DFT results

| formula | space group | system | functional | remark | result |
|---|---|---|---|---|---|
| ScSbSeTe2 | #160 | nanosheet, N = 3 layers | PBE+D3(BJ) | - | cleavage energy Ecl 0.67 J m-2 |
| gallium indium nitride Ga2InN3 | #156 | neutral N self-interstitial, 24-atom simulation cell | mBJ | - | net magnetic moment of the simulation cell (spin only) 1 μ_B; largest single-site spin moment (m_max) 0.472 μ_B |
| AgInS2 (AIS) | #43 | Pb-for-Ag substitution, biaxial ε∥ = -1% on (110), doping level 1/8 | LDA | doubtful: it includes the strain energy of another functional's geometry | ΔE_sub 0.95 eV |
| Li4Sr intermetallic | #194 | neutral Sr vacancy, 30-atom simulation cell | PBE | - | density of electronic states g(E) within roughly 0.4 eV on either side of the Fermi level 0.625 states/eV per atom |
| sodium cadmium tin sulfide Na2CdSnS4 | #121 | (001) surface, 6.6 Å slab | PBE+D3(BJ) | - | conduction band minimum below the vacuum level 5.76 eV |
| FeCoNi intermetallic | #44 | (100) surface, 3.7 Å slab | PBE | - | density of electronic states g(E) within roughly 0.2 eV on either side of the Fermi level 1.340 states/eV per atom; largest single-site spin moment (m_max) 2.919 μ_B |
| vanadium aluminum carbide MAX phase | #194 | B-for-C substitution, substituted fraction x = 1/8 | LDA | - | density of electronic states g(E) within roughly 0.4 eV on either side of the Fermi level 0.544 states/eV per atom |
| Ge2BiSbTe5 | #8 | - | PBEsol | doubtful: it includes the strain energy of another functional's geometry | ΔHf -0.07 eV/atom |